Calculated properties

ordered Hf0.5Ti0.5N (R-3m)
functional: Eliashberg theory (on r²SCAN's linear response, with PBEsol's spin-orbit correction)
ξ0 (clean limit, r2SCAN + any SOC correction): 50 nm
r2SCAN λ⟨ω²⟩ with spin-orbit correction where applied: 1081 meV²
logarithmic average phonon frequency ω_log in r2SCAN, including any spin-orbit correction: 26.6 meV

ScHf2N3 (P-3m1)
functional: Eliashberg theory (on r²SCAN's linear response, with PBEsol's spin-orbit correction)
ξ0 (clean limit, r2SCAN + any SOC correction): 185 nm
r2SCAN λ⟨ω²⟩ with spin-orbit correction where applied: 1018 meV²
logarithmic average phonon frequency ω_log in r2SCAN, including any spin-orbit correction: 29.6 meV

ZrLuN2 (R-3m)
functional: Eliashberg theory (on r²SCAN's linear response, with PBEsol's spin-orbit correction)
ξ0 (clean limit, r2SCAN + any SOC correction): 321 nm
r2SCAN λ⟨ω²⟩ with spin-orbit correction where applied: 965 meV²
logarithmically averaged phonon energy ħω_log: 35.3 meV

In4Au3Ca2Si2 (Cmmm)
functional: Eliashberg theory (on r²SCAN's linear response, with PBEsol's spin-orbit correction)
ξ0 (clean limit, r2SCAN + any SOC correction): 666 nm
r2SCAN λ⟨ω²⟩ with spin-orbit correction where applied: 158 meV²
logarithmically averaged phonon energy ħω_log: 11.6 meV

SbSiTe3 (R3m)
functional: Eliashberg theory (on r²SCAN's linear response, with PBEsol's spin-orbit correction)
ξ0 (clean limit, r2SCAN + any SOC correction): 80 nm
r2SCAN λ⟨ω²⟩ with spin-orbit correction where applied: 100 meV²
logarithmic average phonon frequency ω_log in r2SCAN, including any spin-orbit correction: 7.4 meV

YPdAu2 (P4/mmm), spin-orbit: if heavy
functional: Eliashberg theory (on r²SCAN's linear response, with PBEsol's spin-orbit correction)
ξ0 (clean limit, r2SCAN + any SOC correction): 390 nm
r2SCAN λ⟨ω²⟩ with spin-orbit correction where applied: 42 meV²

Sn3Te4 (R-3m)
functional: Eliashberg theory (on r²SCAN's linear response, with PBEsol's spin-orbit correction)
ξ0 (clean limit, r2SCAN + any SOC correction): 94 nm
r2SCAN λ⟨ω²⟩ with spin-orbit correction where applied: 60 meV²
logarithmically averaged phonon energy ħω_log: 6.5 meV

NbTa3B (Cmcm), spin-orbit: if heavy
functional: Eliashberg theory (on r²SCAN's linear response, with PBEsol's spin-orbit correction)
ξ0 (clean limit, r2SCAN + any SOC correction): 97 nm
superconducting gap variation across the Fermi surface (r2SCAN, SOC-corrected where applicable): 49 %
r2SCAN λ⟨ω²⟩ with spin-orbit correction where applied: 238 meV²

HgPdSr2 (Fm-3m), spin-orbit: if heavy
functional: Eliashberg theory (on r²SCAN's linear response, with PBEsol's spin-orbit correction)
ξ0 (clean limit, r2SCAN + any SOC correction): 5279 nm
r2SCAN λ⟨ω²⟩ with spin-orbit correction where applied: 25 meV²

Sn3HgSbP (P2_1/m)
functional: Eliashberg theory (on r²SCAN's linear response, with PBEsol's spin-orbit correction)
ξ0 (clean limit, r2SCAN + any SOC correction): 137 nm
r2SCAN λ⟨ω²⟩ with spin-orbit correction where applied: 85 meV²
logarithmic average phonon frequency ω_log in r2SCAN, including any spin-orbit correction: 6.7 meV

TaZrN (P4/nmm)
functional: Eliashberg theory (on r²SCAN's linear response, with PBEsol's spin-orbit correction)
ξ0 (clean limit, r2SCAN + any SOC correction): 233 nm
r2SCAN λ⟨ω²⟩ with spin-orbit correction where applied: 578 meV²
logarithmic average phonon frequency ω_log in r2SCAN, including any spin-orbit correction: 22.6 meV

SnLaO (P4/nmm)
functional: Eliashberg theory (on r²SCAN's linear response, with PBEsol's spin-orbit correction)
ξ0 (clean limit, r2SCAN + any SOC correction): 498 nm
r2SCAN λ⟨ω²⟩ with spin-orbit correction where applied: 88 meV²
logarithmic average phonon frequency ω_log in r2SCAN, including any spin-orbit correction: 8.0 meV

Y2Re3Ru (P63/mmc)
functional: Eliashberg theory (on r²SCAN's linear response, with PBEsol's spin-orbit correction)
ξ0 (clean limit, r2SCAN + any SOC correction): 57 nm
λ⟨ω²⟩: 179.9 meV²
logarithmic average phonon frequency ω_log in r2SCAN, including any spin-orbit correction: 13.8 meV

BiSn (I-4m2)
functional: Eliashberg theory (on r²SCAN's linear response, with PBEsol's spin-orbit correction)
ξ0 (clean limit, r2SCAN + any SOC correction): 84 nm
r2SCAN λ⟨ω²⟩ with spin-orbit correction where applied: 66 meV²
logarithmic average phonon frequency ω_log in r2SCAN, including any spin-orbit correction: 5.3 meV

Zr3Os (I-42m)
functional: Eliashberg theory (on r²SCAN's linear response, with PBEsol's spin-orbit correction)
ξ0 (clean limit, r2SCAN + any SOC correction): 9 nm
r2SCAN λ⟨ω²⟩ with spin-orbit correction where applied: 202 meV²
logarithmic average phonon frequency ω_log in r2SCAN, including any spin-orbit correction: 9.8 meV

HfZr9In2 (Pmmm), spin-orbit: if heavy
functional: Eliashberg theory (on r²SCAN's linear response, with PBEsol's spin-orbit correction)
ξ0 (clean limit, r2SCAN + any SOC correction): 29 nm
superconducting gap variation across the Fermi surface (r2SCAN, SOC-corrected where applicable): 29 %
r2SCAN λ⟨ω²⟩ with spin-orbit correction where applied: 188 meV²